Computed values

excess hydrogen atom in a-Ta₅₀Si₂₀N₃₀, in the deepest energy well of each simulation box, averaged over boxes / r²SCAN (remark: a learned potential made the glass) / distance from H to the nearest host atom 1.88 angstrom / coordination number of H 3